Calculated properties

Crystal	Space group	Theory	Remark	Energy of mixing from Pt3Ge2 and Pt3Si2 in the Cmcm structure [meV/atom]
ordered Pt3Si0.5Ge1.5	C2/m	r2SCAN	doubtful: it includes the strain energy of another functional's geometry	8.705